Relaxed structures from a DFT study of SiH3SiH2 adsorbed on Si-terminated CoSi2(111) precovered with 4.0 (Cp) per nm²

They can include metastable forms and reference structures, such as a clean host or a free molecule. Learned potentials proposed many of the starting structures, and made any amorphous part.

A slab (C30Co48H35Si98), relaxed in rev-vdW-DF2 with the first 72 atoms held:
211
Lattice="13.1029 0 0 -6.5515 11.3475 0 0 0 30" pbc="T T F"
Si 4.368 0 6
Si 10.919 0 6
Si 1.092 1.891 6
Si 7.643 1.891 6
Si -2.184 3.783 6
Si 4.368 3.783 6
Si 1.092 5.674 6
Si 7.643 5.674 6
Si -2.184 7.565 6
Si 4.368 7.565 6
Si -5.46 9.456 6
Si 1.092 9.456 6
Co 2.184 0 6.772
Co 8.735 0 6.772
Co -1.092 1.891 6.772
Co 5.46 1.891 6.772
Co 2.184 3.783 6.772
Co 8.735 3.783 6.772
Co -1.092 5.674 6.772
Co 5.459 5.674 6.772
Co -4.368 7.565 6.772
Co 2.184 7.565 6.772
Co -1.092 9.456 6.772
Co 5.459 9.456 6.772
Si 0 0 7.544
Si 6.551 0 7.544
Si 3.276 1.891 7.544
Si 9.827 1.891 7.544
Si 0 3.783 7.544
Si 6.551 3.783 7.544
Si -3.276 5.674 7.544
Si 3.276 5.674 7.544
Si 0 7.565 7.544
Si 6.551 7.565 7.544
Si -3.276 9.456 7.544
Si 3.276 9.456 7.544
Si 2.184 0 9.088
Si 8.735 0 9.088
Si -1.092 1.891 9.088
Si 5.46 1.891 9.088
Si 2.184 3.783 9.088
Si 8.735 3.783 9.088
Si -1.092 5.674 9.088
Si 5.459 5.674 9.088
Si -4.368 7.565 9.088
Si 2.184 7.565 9.088
Si -1.092 9.456 9.088
Si 5.459 9.456 9.088
Co 0 0 9.861
Co 6.551 0 9.861
Co 3.276 1.891 9.861
Co 9.827 1.891 9.861
Co 0 3.783 9.861
Co 6.551 3.783 9.861
Co -3.276 5.674 9.861
Co 3.276 5.674 9.861
Co 0 7.565 9.861
Co 6.551 7.565 9.861
Co -3.276 9.456 9.861
Co 3.276 9.456 9.861
Si 4.368 0 10.633
Si 10.919 0 10.633
Si 1.092 1.891 10.633
Si 7.643 1.891 10.633
Si -2.184 3.783 10.633
Si 4.368 3.783 10.633
Si 1.092 5.674 10.633
Si 7.643 5.674 10.633
Si -2.184 7.565 10.633
Si 4.368 7.565 10.633
Si -5.46 9.456 10.633
Si 1.092 9.456 10.633
Si 0.007 0.012 12.178
Si 6.546 0.009 12.167
Si 3.281 1.909 12.178
Si 9.856 1.886 12.173
Si -0.018 3.783 12.169
Si 6.547 3.783 12.169
Si 3.281 5.682 12.17
Si 9.806 5.656 12.173
Si -0.022 7.569 12.18
Si 6.535 7.562 12.173
Si -3.296 9.47 12.173
Si 3.298 9.45 12.181
Co 1.091 1.91 12.943
Co 7.658 1.902 12.924
Co 1.089 5.677 12.927
Co 7.612 5.672 12.938
Co -2.212 7.565 12.937
Co 1.09 9.459 12.933
Co 7.619 9.455 12.933
Co 4.363 0.001 12.975
Co 4.379 3.815 12.983
Co 10.914 3.779 12.99
Co 4.381 7.557 13.015
Co 4.393 11.339 12.967
Si 8.751 0.001 13.637
Si 5.472 1.897 13.642
Si -1.104 5.679 13.647
Si 2.174 7.564 13.629
Si 2.18 0.013 13.681
Si -1.076 1.895 13.742
Si 2.18 3.794 13.67
Si 8.742 3.776 13.718
Si 8.722 7.569 13.686
Si -1.103 9.453 13.655
Si 5.446 5.676 13.8
Si 5.464 9.455 13.769
Si 7.658 1.826 15.23
Si 7.645 5.646 15.176
Si 1.086 5.688 15.245
Si -5.421 9.485 15.217
Si 10.976 0.022 15.285
Si 1.124 1.915 15.285
Si 10.907 3.705 15.339
Si 4.321 3.802 15.31
Si 4.324 7.53 15.321
Si -2.271 7.613 15.263
Si 1.047 9.54 15.25
Si 4.36 0.029 15.383
Co 8.803 0.022 15.902
Co 5.479 1.908 15.893
Co 2.168 3.808 15.941
Co -1.133 5.688 15.907
Co 2.136 7.622 15.881
Co -1.11 9.471 15.92
Co 2.19 -0.001 15.953
Co 8.68 3.759 16.041
Co 8.67 7.554 16.012
Co -1.019 1.836 16.116
Co 5.491 9.442 16.17
Co 5.454 5.665 16.268
Si 6.543 3.7 16.494
Si -0.05 7.563 16.481
Si 6.567 7.587 16.488
Si 3.214 9.475 16.616
Si -6.444 11.322 16.629
Si 0.011 3.879 16.718
Si -3.236 5.665 16.652
Si 6.613 0.011 16.765
Si 3.295 1.932 16.826
Si 9.818 1.897 16.789
Si 3.153 5.712 16.805
Si -3.295 9.43 16.815
C 7.776 4.396 18.015
C 7.797 6.898 17.986
C 6.311 4.914 18.096
C 6.326 6.377 18.066
C -0.981 1.97 18.194
C 8.676 5.641 18.169
H 3.388 9.233 18.337
Si 5.007 9.628 18.364
H 3.682 0.493 18.536
C -0.349 3.316 18.544
C 10.652 2.055 18.592
H -0.48 1.135 18.71
C 2.964 6.185 18.723
H -1.566 7.449 18.746
H 7.99 7.68 18.73
H 1.66 8.04 18.715
C 0.117 11.265 18.728
C 3.437 1.553 18.761
H 7.966 3.627 18.765
H 5.638 4.434 18.815
H 5.684 6.877 18.791
C -2.975 9.254 18.764
H 3.909 6.735 18.868
H -2.205 10.046 18.855
H 4.658 10.983 18.894
H 5.636 0.226 18.971
H 10.265 1.181 19.13
H 7.698 1.908 19.13
H 0.622 3.274 19.058
C 1.807 7.035 19.088
H 9.155 5.661 19.159
H -0.143 9.055 19.19
H 1.284 1.112 19.346
H 5.522 2.294 19.323
C 10.541 3.338 19.313
C -1.412 4.051 19.259
C -2.37 7.982 19.254
C 7.628 0.852 19.372
C 0.412 9.967 19.385
C 4.506 2.096 19.646
H 3.522 4.169 19.616
C 2.833 5.005 19.605
C 2.25 1.503 19.656
H -1.262 5.043 19.688
H -4.682 10.415 19.745
H 9.644 3.658 19.842
C -4.042 9.538 19.769
C 1.078 6.408 20.057
C 8.36 0.181 20.303
C 1.394 10.139 20.31
C 1.712 5.144 20.371
C -2.964 7.625 20.426
H 0.189 6.81 20.545
Si 5.408 8.823 20.568
C -3.997 8.591 20.749
H 6.088 7.511 20.782
C 2.609 1.888 20.911
C 4.012 2.251 20.907
H 9.126 0.607 20.951
H -2.713 6.755 21.035
H 1.799 9.367 20.963
H 1.349 4.425 21.105
H 4.076 8.773 21.242
H 6.219 9.897 21.222
H -4.628 8.557 21.636
H 1.958 1.905 21.786
H 4.57 2.612 21.771

A slab (C30Co48H35Si98), relaxed in rev-vdW-DF2 with the first 72 atoms held:
211
Lattice="13.1029 0 0 -6.5515 11.3475 0 0 0 30" pbc="T T F"
Si 4.368 0 6
Si 10.919 0 6
Si 1.092 1.891 6
Si 7.643 1.891 6
Si -2.184 3.783 6
Si 4.368 3.783 6
Si 1.092 5.674 6
Si 7.643 5.674 6
Si -2.184 7.565 6
Si 4.368 7.565 6
Si -5.46 9.456 6
Si 1.092 9.456 6
Co 2.184 0 6.772
Co 8.735 0 6.772
Co -1.092 1.891 6.772
Co 5.46 1.891 6.772
Co 2.184 3.783 6.772
Co 8.735 3.783 6.772
Co -1.092 5.674 6.772
Co 5.459 5.674 6.772
Co -4.368 7.565 6.772
Co 2.184 7.565 6.772
Co -1.092 9.456 6.772
Co 5.459 9.456 6.772
Si 0 0 7.544
Si 6.551 0 7.544
Si 3.276 1.891 7.544
Si 9.827 1.891 7.544
Si 0 3.783 7.544
Si 6.551 3.783 7.544
Si -3.276 5.674 7.544
Si 3.276 5.674 7.544
Si 0 7.565 7.544
Si 6.551 7.565 7.544
Si -3.276 9.456 7.544
Si 3.276 9.456 7.544
Si 2.184 0 9.088
Si 8.735 0 9.088
Si -1.092 1.891 9.088
Si 5.46 1.891 9.088
Si 2.184 3.783 9.088
Si 8.735 3.783 9.088
Si -1.092 5.674 9.088
Si 5.459 5.674 9.088
Si -4.368 7.565 9.088
Si 2.184 7.565 9.088
Si -1.092 9.456 9.088
Si 5.459 9.456 9.088
Co 0 0 9.861
Co 6.551 0 9.861
Co 3.276 1.891 9.861
Co 9.827 1.891 9.861
Co 0 3.783 9.861
Co 6.551 3.783 9.861
Co -3.276 5.674 9.861
Co 3.276 5.674 9.861
Co 0 7.565 9.861
Co 6.551 7.565 9.861
Co -3.276 9.456 9.861
Co 3.276 9.456 9.861
Si 4.368 0 10.633
Si 10.919 0 10.633
Si 1.092 1.891 10.633
Si 7.643 1.891 10.633
Si -2.184 3.783 10.633
Si 4.368 3.783 10.633
Si 1.092 5.674 10.633
Si 7.643 5.674 10.633
Si -2.184 7.565 10.633
Si 4.368 7.565 10.633
Si -5.46 9.456 10.633
Si 1.092 9.456 10.633
Si -3.249 5.641 12.148
Si 6.475 0.018 12.184
Si 13.038 0.021 12.163
Si 3.35 1.888 12.187
Si 9.836 1.878 12.161
Si -0.043 3.762 12.159
Si 6.473 3.767 12.182
Si 3.309 5.644 12.203
Si -0.053 7.567 12.15
Si 6.446 7.556 12.16
Si 3.298 9.443 12.174
Si -3.213 9.528 12.164
Co 7.606 9.493 12.832
Co 1.106 1.885 12.877
Co 7.6 1.899 12.912
Co 7.608 5.656 12.873
Co 1.048 9.458 12.88
Co 1.034 5.659 12.98
Co -2.221 7.598 13.032
Co 10.889 3.752 13.092
Co 4.339 11.335 13.062
Co 4.385 3.743 13.235
Co 4.344 7.551 13.155
Co 4.392 0.04 13.269
Si 8.652 7.589 13.283
Si 8.667 0.001 13.527
Si 2.119 7.577 13.524
Si -4.401 11.342 13.539
Si 2.152 3.767 13.554
Si 8.684 3.771 13.551
Si -1.127 5.675 13.604
Si -1.014 1.882 13.704
Si 5.538 5.654 13.801
Si -1.027 9.464 13.772
Si 5.53 9.454 13.752
Si 5.581 1.894 13.955
Si -5.122 9.361 15.11
Si 1.524 1.857 15.203
Si 7.946 1.94 15.23
Si 8.003 5.655 15.199
Si 1.344 9.459 15.194
Si 1.664 5.663 15.28
Co -3.877 7.484 15.337
Si -1.646 7.545 15.312
Si 4.797 11.345 15.326
Si -1.659 3.728 15.402
Si 4.894 7.544 15.452
Si 4.862 0.034 15.594
Si 4.878 3.8 15.587
Co 9.128 0.035 15.713
Co 2.674 3.723 15.735
Co 9.217 3.82 15.75
Co 2.686 7.637 15.682
Co -3.913 11.216 15.739
Co -0.516 5.658 15.768
Co -0.584 1.784 16.038
Co 5.961 5.69 16.094
Co 5.913 9.473 16.117
Co -0.728 9.409 16.186
Co 5.921 1.909 16.372
Si 3.583 9.532 16.541
Si -5.996 11.289 16.494
Si 10.189 1.89 16.636
Si -2.809 5.759 16.611
Si -3.004 9.193 16.641
Si 0.539 3.772 16.66
Si 0.604 7.509 16.677
Si 7.222 7.583 16.686
Si 3.556 1.815 16.848
Si 7.194 3.835 16.806
Si 3.676 5.766 16.786
Si 0.561 11.279 16.771
C -0.598 1.749 18.091
H 5.867 1.927 18.101
C -3.502 8.173 18.245
C -0.501 9.376 18.232
Si 5.379 9.345 18.289
H 3.802 9.747 18.253
C 11.011 1.854 18.419
C 6.711 2.721 18.369
C 0.044 3.101 18.445
C -2.929 6.712 18.365
C 8.082 7.939 18.429
H 1.955 1.265 18.528
C 0.391 8.167 18.507
H -0.118 0.925 18.649
H 3.529 4.425 18.624
H 1.033 5.294 18.63
C 0.314 10.61 18.595
H -2.8 10.683 18.646
H 8.485 1.342 18.663
C 3.296 5.511 18.691
H -1.893 6.706 18.735
H 5.128 7.941 18.747
C 3.017 1.466 18.755
H -1.447 9.327 18.775
H 7.62 8.847 18.858
H 10.603 0.999 18.984
C 7.826 2.087 19.095
H 0.948 3.031 19.062
C 10.891 3.164 19.095
C -1.055 3.855 19.096
H -0.08 7.374 19.108
C 1.619 8.736 19.112
H 6.33 0.03 19.169
C 3.69 0.237 19.241
H 5.248 4.237 19.165
C 1.904 5.561 19.216
H -3.181 8.691 19.172
C 1.549 10.083 19.196
C 9.198 6.089 19.309
C 8.036 6.763 19.339
C 6.119 3.64 19.365
H 2.472 8.14 19.424
H 9.941 3.508 19.481
H -0.931 4.856 19.514
H 2.332 10.72 19.614
C 4.099 6.056 19.829
H 5.178 6.156 19.82
C 3.155 2.402 19.907
H 9.393 5.185 19.878
H 7.159 6.47 19.913
H 2.701 3.385 19.988
H -5.755 10.937 20.331
C 7.88 2.596 20.363
Si 5.97 10.354 20.365
C 4.195 0.445 20.488
C 6.83 3.571 20.526
C 1.915 5.968 20.513
H 11.558 0.06 20.81
C 3.844 1.786 20.906
C 3.282 6.279 20.893
H 8.612 2.325 21.125
H -1.796 11.072 21.084
H 1.045 6.075 21.161
H 6.631 4.145 21.431
H 5.953 9.244 21.369
H 4.089 2.228 21.871
H 3.596 6.633 21.875

A slab (C30Co48H35Si98), relaxed in rev-vdW-DF2 with the first 72 atoms held:
211
Lattice="13.1029 0 0 -6.5515 11.3475 0 0 0 30" pbc="T T F"
Si 4.368 0 6
Si 10.919 0 6
Si 1.092 1.891 6
Si 7.643 1.891 6
Si -2.184 3.783 6
Si 4.368 3.783 6
Si 1.092 5.674 6
Si 7.643 5.674 6
Si -2.184 7.565 6
Si 4.368 7.565 6
Si -5.46 9.456 6
Si 1.092 9.456 6
Co 2.184 0 6.772
Co 8.735 0 6.772
Co -1.092 1.891 6.772
Co 5.46 1.891 6.772
Co 2.184 3.783 6.772
Co 8.735 3.783 6.772
Co -1.092 5.674 6.772
Co 5.459 5.674 6.772
Co -4.368 7.565 6.772
Co 2.184 7.565 6.772
Co -1.092 9.456 6.772
Co 5.459 9.456 6.772
Si 0 0 7.544
Si 6.551 0 7.544
Si 3.276 1.891 7.544
Si 9.827 1.891 7.544
Si 0 3.783 7.544
Si 6.551 3.783 7.544
Si -3.276 5.674 7.544
Si 3.276 5.674 7.544
Si 0 7.565 7.544
Si 6.551 7.565 7.544
Si -3.276 9.456 7.544
Si 3.276 9.456 7.544
Si 2.184 0 9.088
Si 8.735 0 9.088
Si -1.092 1.891 9.088
Si 5.46 1.891 9.088
Si 2.184 3.783 9.088
Si 8.735 3.783 9.088
Si -1.092 5.674 9.088
Si 5.459 5.674 9.088
Si -4.368 7.565 9.088
Si 2.184 7.565 9.088
Si -1.092 9.456 9.088
Si 5.459 9.456 9.088
Co 0 0 9.861
Co 6.551 0 9.861
Co 3.276 1.891 9.861
Co 9.827 1.891 9.861
Co 0 3.783 9.861
Co 6.551 3.783 9.861
Co -3.276 5.674 9.861
Co 3.276 5.674 9.861
Co 0 7.565 9.861
Co 6.551 7.565 9.861
Co -3.276 9.456 9.861
Co 3.276 9.456 9.861
Si 4.368 0 10.633
Si 10.919 0 10.633
Si 1.092 1.891 10.633
Si 7.643 1.891 10.633
Si -2.184 3.783 10.633
Si 4.368 3.783 10.633
Si 1.092 5.674 10.633
Si 7.643 5.674 10.633
Si -2.184 7.565 10.633
Si 4.368 7.565 10.633
Si -5.46 9.456 10.633
Si 1.092 9.456 10.633
Si 6.529 0.014 12.176
Si 3.295 1.873 12.177
Si 9.836 1.898 12.178
Si 0.007 3.764 12.174
Si 6.561 3.789 12.171
Si -3.26 5.665 12.172
Si 3.275 5.679 12.17
Si -0.014 7.55 12.171
Si 6.556 7.579 12.179
Si -3.282 9.439 12.169
Si 3.243 9.473 12.18
Si -6.544 11.344 12.171
Co 1.109 1.874 12.932
Co 4.373 3.788 12.944
Co 7.654 5.682 12.944
Co 4.364 7.585 12.931
Co 1.04 9.467 12.946
Co 4.38 11.345 12.937
Co 7.65 1.892 12.954
Co -2.167 3.785 12.978
Co 1.081 5.655 12.95
Co -2.185 7.562 12.957
Co -5.453 9.471 12.972
Co -2.2 11.306 12.994
Si 2.169 7.569 13.61
Si 8.727 0.008 13.681
Si -1.09 1.893 13.705
Si 5.469 1.894 13.659
Si 2.201 3.784 13.697
Si 8.742 3.788 13.662
Si -1.082 5.65 13.743
Si 5.464 5.698 13.671
Si 8.727 7.553 13.716
Si 5.444 9.466 13.723
Si -1.104 9.437 13.771
Si -4.359 11.341 13.762
Si 10.861 0.018 15.229
Si 1.117 1.909 15.169
Si -2.198 7.519 15.199
Si 7.607 9.439 15.228
Si 10.935 3.734 15.332
Si 4.439 3.843 15.268
Si 1.175 5.608 15.263
Si 7.62 5.682 15.276
Si 4.354 7.601 15.252
Si 1.018 9.542 15.253
Si -2.095 11.317 15.284
Si 7.664 1.902 15.37
Co 5.476 1.889 15.915
Co 8.732 3.805 15.916
Co 2.153 7.606 15.852
Co 8.745 0.008 15.957
Co -1.055 1.844 16.027
Co 2.246 3.744 16.023
Co 5.438 5.724 15.951
Co -1.056 5.682 16.099
Co 8.708 7.601 16.058
Co 5.467 9.492 16.111
Co 2.203 0.007 16.239
Co -1.122 9.415 16.272
Si 13.082 0.006 16.481
Si 3.383 1.929 16.48
Si 0.078 7.519 16.491
Si -3.323 9.437 16.522
Si 3.18 9.437 16.614
Si 0.012 3.788 16.66
Si 9.784 5.631 16.651
Si 6.51 7.529 16.65
Si 6.507 3.824 16.828
Si 3.247 5.771 16.77
Si 6.591 0.045 16.891
Si 9.851 1.896 16.866
C 0 1.399 18.009
C 2.195 2.615 18.007
C -1.3 6.718 18.014
C 1.177 0.367 18.068
C 2.457 1.081 18.072
C -3.383 8.098 18.066
C -0.913 8.223 18.082
C -2.141 9.038 18.116
C 0.667 2.781 18.173
C -2.831 6.667 18.213
Si 5.005 9.774 18.311
H 3.563 9.124 18.438
H -2.106 4.293 18.611
H 4.504 11.145 18.641
C 3.076 5.748 18.724
H 3.227 0.715 18.758
H 7.52 0.991 18.821
H 12.343 1.209 18.771
C 9.852 2.334 18.819
H 8.835 2.763 18.833
H 2.766 3.155 18.765
C 6.626 3.77 18.805
H -0.755 6.15 18.773
H -4.147 8.363 18.806
H -0.14 8.512 18.8
H -2.165 9.873 18.825
H -5.461 10.88 18.771
C 6.824 0.133 18.867
H 7.081 2.766 18.881
H 3.627 4.812 18.913
H 0.918 5.055 18.92
H 8.49 5.05 19.003
H 0.441 3.158 19.183
C 10.789 3.419 19.22
C 1.69 5.741 19.247
H -3.084 6.265 19.209
H 1.848 9.866 19.217
C 7.51 4.807 19.397
H 4.789 7.054 19.37
C 3.727 6.839 19.471
H 4.978 1.261 19.556
H 4.593 3.112 19.607
C 0.949 10.361 19.577
C 5.67 0.451 19.746
C 5.44 3.784 19.701
C 9.951 1.365 19.949
H 9.354 0.462 20.043
H 7.369 8.411 20.106
C 1.556 6.73 20.175
C 2.828 7.409 20.323
Si 6.165 9.271 20.324
C -1.773 3.13 20.436
C 6.91 5.344 20.494
C 5.629 4.694 20.693
H 0.647 6.971 20.728
C 0.275 10.089 20.731
C -0.866 10.978 20.834
C 10.806 1.856 20.891
H 6.648 10.582 20.871
H -1.065 3.75 20.988
H 3.02 8.232 21.011
H 7.327 6.118 21.138
H 5.318 8.628 21.371
H 4.931 4.916 21.5
H 0.54 9.328 21.464
H -1.581 10.991 21.658
H 11.046 1.383 21.842

A slab (C30Co48H35Si98), relaxed in rev-vdW-DF2 with the first 72 atoms held:
211
Lattice="13.1029 0 0 -6.5515 11.3475 0 0 0 30" pbc="T T F"
Si 4.368 0 6
Si 10.919 0 6
Si 1.092 1.891 6
Si 7.643 1.891 6
Si -2.184 3.783 6
Si 4.368 3.783 6
Si 1.092 5.674 6
Si 7.643 5.674 6
Si -2.184 7.565 6
Si 4.368 7.565 6
Si -5.46 9.456 6
Si 1.092 9.456 6
Co 2.184 0 6.772
Co 8.735 0 6.772
Co -1.092 1.891 6.772
Co 5.46 1.891 6.772
Co 2.184 3.783 6.772
Co 8.735 3.783 6.772
Co -1.092 5.674 6.772
Co 5.459 5.674 6.772
Co -4.368 7.565 6.772
Co 2.184 7.565 6.772
Co -1.092 9.456 6.772
Co 5.459 9.456 6.772
Si 0 0 7.544
Si 6.551 0 7.544
Si 3.276 1.891 7.544
Si 9.827 1.891 7.544
Si 0 3.783 7.544
Si 6.551 3.783 7.544
Si -3.276 5.674 7.544
Si 3.276 5.674 7.544
Si 0 7.565 7.544
Si 6.551 7.565 7.544
Si -3.276 9.456 7.544
Si 3.276 9.456 7.544
Si 2.184 0 9.088
Si 8.735 0 9.088
Si -1.092 1.891 9.088
Si 5.46 1.891 9.088
Si 2.184 3.783 9.088
Si 8.735 3.783 9.088
Si -1.092 5.674 9.088
Si 5.459 5.674 9.088
Si -4.368 7.565 9.088
Si 2.184 7.565 9.088
Si -1.092 9.456 9.088
Si 5.459 9.456 9.088
Co 0 0 9.861
Co 6.551 0 9.861
Co 3.276 1.891 9.861
Co 9.827 1.891 9.861
Co 0 3.783 9.861
Co 6.551 3.783 9.861
Co -3.276 5.674 9.861
Co 3.276 5.674 9.861
Co 0 7.565 9.861
Co 6.551 7.565 9.861
Co -3.276 9.456 9.861
Co 3.276 9.456 9.861
Si 4.368 0 10.633
Si 10.919 0 10.633
Si 1.092 1.891 10.633
Si 7.643 1.891 10.633
Si -2.184 3.783 10.633
Si 4.368 3.783 10.633
Si 1.092 5.674 10.633
Si 7.643 5.674 10.633
Si -2.184 7.565 10.633
Si 4.368 7.565 10.633
Si -5.46 9.456 10.633
Si 1.092 9.456 10.633
Si 6.562 0.012 12.19
Si 13.085 0.011 12.168
Si 3.258 1.894 12.164
Si 9.813 1.927 12.168
Si -0.012 3.798 12.18
Si 6.574 3.787 12.175
Si 3.28 5.678 12.166
Si 9.827 5.671 12.174
Si 0.034 7.582 12.18
Si 6.561 7.55 12.182
Si -3.293 9.452 12.165
Si 3.284 9.458 12.171
Co 10.884 0.032 12.918
Co 1.082 1.893 12.932
Co 4.369 3.788 12.911
Co -2.176 7.575 12.904
Co -2.216 11.343 12.932
Co 7.667 1.91 13.013
Co 10.888 3.789 13.005
Co 1.11 5.693 12.977
Co 7.666 5.653 12.996
Co 4.354 7.556 12.959
Co -5.462 9.477 12.957
Co 1.127 9.473 12.98
Si 5.448 1.895 13.606
Si -1.085 5.686 13.638
Si -1.085 9.458 13.642
Si 5.447 9.467 13.62
Si 2.172 -0.001 13.749
Si 11.996 1.91 13.706
Si 2.192 3.795 13.685
Si 5.473 5.673 13.684
Si -4.359 7.569 13.663
Si 8.726 0.025 13.774
Si 8.728 3.793 13.85
Si 2.207 7.57 13.781
Si 10.88 0.013 15.174
Si 1.061 1.915 15.162
Si 4.439 3.806 15.194
Si -2.175 7.587 15.207
Si -2.231 11.246 15.22
Si 7.663 1.937 15.347
Si 10.903 3.795 15.337
Si 1.21 5.67 15.305
Si 4.426 7.506 15.301
Si -5.384 9.409 15.292
Si 1.148 9.458 15.272
Si 7.695 5.665 15.361
Co 5.447 1.819 15.855
Co -1.019 5.686 15.889
Co -4.308 7.559 15.919
Co -1.047 9.435 15.918
Co 5.482 9.469 15.865
Co 2.235 3.736 16.009
Co 5.529 5.644 15.964
Co 11.994 1.855 16.058
Co 2.174 0.003 16.201
Co 8.771 0.018 16.248
Co 2.256 7.596 16.224
Co 8.701 3.809 16.34
Si 3.339 1.907 16.395
Si 6.496 11.316 16.439
Si -0.004 7.553 16.566
Si 3.408 9.503 16.564
Si -0.051 11.323 16.554
Si 9.853 1.91 16.706
Si 0.002 3.843 16.675
Si -3.148 5.79 16.737
Si 3.396 5.59 16.759
Si 6.615 7.627 16.819
Si 6.285 3.676 16.93
Si -3.185 9.406 16.863
C 2.089 2.655 17.941
C 1.147 0.372 18.018
C 2.4 1.13 17.982
C -0.055 1.362 17.994
C 0.563 2.773 18.177
C 2.725 7.548 18.211
C 8.788 4.532 18.263
C 1.253 7.601 18.308
C 9.258 3.142 18.442
H 7.779 4.849 18.517
Si 1.817 11.227 18.531
C 3.13 6.16 18.647
H -1.64 7.435 18.621
H 0.82 8.566 18.591
H 3.195 0.805 18.655
H 2.704 3.182 18.676
C 9.893 5.433 18.695
H 3.298 8.371 18.668
H -5.483 10.875 18.71
H 12.31 1.083 18.753
H 8.552 2.391 18.807
H 5.401 7.191 18.771
C 6.317 7.808 18.807
H 5.306 9.837 18.839
H 5.299 1.131 18.881
C 5.993 3.305 18.918
H -4.064 8.543 18.942
C -3.13 9.128 18.852
H 7.528 1.018 19.041
H 0.88 10.139 18.986
C 10.55 3.251 19.129
C 0.856 6.402 19.054
H 7.04 3.073 19.176
H 0.348 3.157 19.191
H 4.061 6.026 19.202
H -3.452 6.36 19.218
C -1.916 8.331 19.168
C 5.19 2.117 19.323
C -2.194 4.554 19.26
C 1.926 5.597 19.266
C 5.985 9.154 19.343
H -0.16 6.223 19.381
H 11.112 2.397 19.495
H 1.912 4.652 19.806
H -1.291 4.891 19.759
H 7.709 6.284 19.809
C 7.26 7.269 19.826
C 5.542 4.356 19.871
H 5.951 5.358 19.928
C -3.086 10.215 19.865
H -3.899 10.906 20.064
C -1.233 8.914 20.194
H 11.13 0.323 20.377
C 4.399 2.445 20.384
C 6.644 9.358 20.519
Si 3.205 11.074 20.454
H -0.3 8.562 20.634
C -1.968 10.081 20.633
C 4.616 3.835 20.723
C 7.433 8.183 20.822
H 3.73 1.767 20.917
H 3.361 9.651 20.888
H 6.578 10.249 21.144
H 9.028 0.461 21.539
H 4.136 4.369 21.544
H -1.681 10.722 21.467
H 8.076 8.063 21.693
